Within HSE06, MnFe3Te4 (space group P-43m) (remark: not the ground state) is found to have a net spin moment of 1.38 μB per atom.

Within LDA, Sn₄Cd₂Te₅S (space group Cmmm) (remark: doubtful: the cell and its end members may not have kept one structure) is found to have an alloy formation enthalpy from the I4/mmm parent compounds Sn₂CdS₃ and Sn₂CdTe₃ of 35.47 meV per atom.

The (001) surface of BaNiGa2 (space group Cmcm) (7.1 Å film) was studied in PBEsol, where its surface energy γ equals 0.94 J m⁻².

A neutral Mg-on-Ge antisite in MgRu2Ge2 (space group P4/mbm) (30-atom cell) was studied in r²SCAN, where its mean radial displacement of the defect's first coordination shell (positive outward) equals 0.043 angstrom and its max. displacement of host atoms equals 0.210 angstrom.

A 2D sheet of gray As (3 layers) was studied in PET-OMat-S+D3(BJ) (machine-learned potential), where its cleavage energy equals 0.83 J m⁻².

Pb substituting for Si (site 2 of 3) in a sheet of Ge2Si3C5 (1 in 12) was studied in r²SCAN, where its unit cell dimension a equals 2.925 angstrom, its unit-cell parameter b equals 2.991 angstrom, its separation of the outermost nuclei along the surface normal equals 10.85 angstrom, its average distance from the dopant site to its 4 nearest neighbors equals 2.154 angstrom and its per-atom area change ΔA/A0 equals 1.644 %.

A (110)-oriented surface of TaCuZn₂ (space group P4/mmm) (7.9 Å film) was studied in HSE06, where its WF equals 4.27 eV.

Within HSE06, SrIrCoB₂ (space group I4̄m2) is found to have a density of states within about 0.2 eV of the Fermi energy of 0.061 states/eV per atom.

Within PET-OMAD-S (machine-learned potential), MgCdHg₃S₅ (space group R3m) is found to have a stiffness matrix element C44 of 13.46 GPa, a Poisson's ratio (Hill) of 0.380, a vL (polycrystal) of 3.597 km s⁻¹, a transverse sound velocity vt of the polycrystalline aggregate of 1.583 km s⁻¹ and a Debye characteristic temperature from elastic data of 182.9 K.

Neutral Si on the Ge site (SiGe) (site 2 of 2) in Sn₂GeSi₅ (space group P3m1) (64-atom cell, from the pure elements) was studied in PET-MAD-S 1.6 (machine-learned potential), where its formation energy equals 0.07 eV.

The (100) surface of CdC4N2H4Cl2 (space group C2/m) (11.5 Å film) was studied in MS-B86bl (remark: doubtful: it includes the strain energy of another functional's geometry), where its surface energy γ equals -0.01 J m⁻².

BiSb₃S₂Se₂Te₂ (space group Pm) was studied in evGW0@r²SCAN, where its calculated band-gap energy equals 0.46 eV.

Li4S3OH4 (space group Pm) was studied in PBEsol, where its enthalpy of formation equals -0.98 eV per atom.

Within DD-PBE0, Au substituting for Zn (AuZn) (site 2 of 2) in ScZn₂BiO₆ (space group R3) (1 in 8) (remark: doubtful: the run may have ended in a false, metastable or unconverged electronic or spin state) is found to have a calculated largest energy gap near the Fermi level of 1.015 eV and a calculated energy gap between occupied and unoccupied states of 0.000 eV.

Within PBEsol, a neutral K vacancy (Vac_K) in K₂VFCl₄ (space group P4/mmm) (32-atom cell) is found to have a density of states within about 0.4 eV of the Fermi energy of 0.464 states/eV per atom, a spin polarization near EF of 100 %, a total magnetization of the cell of 7 Bohr magnetons and a largest atomic spin magnetic moment of 1.384 Bohr magnetons.

A (100)-oriented surface of Fe₂B (space group I4/mcm) (7.5 Å film) was studied in r²SCAN (remark: doubtful), where its surface energy γ equals 3.37 J m⁻².

Mg₄Y₃Cu₂ (space group C2/m) was studied in PBEsol, where its mean atomic volume equals 23.0 Å³/atom.

A (112̄0)-oriented surface of Mn₂FeCo (space group R3m) (6.1 Å film) was studied in PBEsol (remark: doubtful), where its surface energy γ equals 3.16 J m⁻².

Ru₃PtNi₂ (space group Pmma) was studied in PET-OMat-S (machine-learned potential), where its mean atomic volume equals 13.2 Å³/atom.

Within PBEsol, Mo2Rh12SnGe (space group I4/mmm) is found to have a calculated band-gap energy of 0.00 eV.

A (110)-oriented surface of NiCuZnAl (space group F4̄3m) (8.2 Å film) was studied in r²SCAN, where its density of states within about 0.2 eV of the Fermi energy equals 0.379 states/eV per atom.

Hf₅S₈Se₂ (space group C2/m) was studied in r²SCAN+rVV10, where its hole effective mass (harmonic mean over directions) equals 0.775 mₑ.

A 2D sheet of As₂SSe₂ (space group R3̄m) (1 layer) was studied in rev-vdW-DF2, where its calculated band-gap energy equals 0.82 eV. In the lab, bulk As2SSe2 (amorphous) shows an optical gap of 1.94 eV.

A neutral Ag vacancy (VAg) in Ba₂SrAg₂ (space group P4/mbm) (30-atom cell, from the pure elements) was studied in BEEF-vdW (remark: doubtful: it includes the strain energy of another functional's geometry), where its formation energy equals 0.91 eV.

Within HSE06, a (101̄0)-oriented surface of YbZnPb (space group P6₃mc) (16.3 Å film) is found to have a WF of 4.21 eV.

Within r²SCAN, a (001)-oriented surface of BiNbO₄ (space group I4₁/a) (8.4 Å film) is found to have a CBM depth below vacuum of 4.17 eV.

Within v2-sregTM, a (100)-oriented surface of TiNi₅Cu₂ (space group I4/mmm) (5.4 Å film) is found to have a density of states within about 0.2 eV of the Fermi energy of 0.888 states/eV per atom.

A (100)-oriented surface of NiAl₂ (space group C2/m) (19.2 Å film) was studied in PBEsol, where its WF equals 4.47 eV.

Within PBEsol, a (112̄0)-oriented surface of CoNi₃ (space group P6̄m2) (6.1 Å film) is found to have a surface energy γ of 2.81 J m⁻².

The (010) surface of CaLaAgTe3 (space group P21/m) (4.3 Å film) was studied in HISS+SOC, where its CBM depth below vacuum equals 3.47 eV.

A neutral F vacancy (Vac_F) in cubic CsVF₃ (40-atom cell) was studied in r²SCAN+D3(BJ), where its total magnetization of the cell equals 1 Bohr magnetons and its largest atomic spin magnetic moment equals 2.598 Bohr magnetons.

Within TM, a (101̄1)-oriented surface of KCaBr₃ (space group R3̄) (12.5 Å film) is found to have a calculated band-gap energy of 4.21 eV.